Calculated properties

compound, case, method, remark, armchair component of the metal polar displacement at path length s = 5.2 Å [angstrom]
"an SnS-type monolayer of Si2STe (Si and S above, Si and Te below)", "uniform polarization reversal at fixed lattice, s is the path length over all atoms", r²SCAN+rVV10, not checked against measurements, -0.63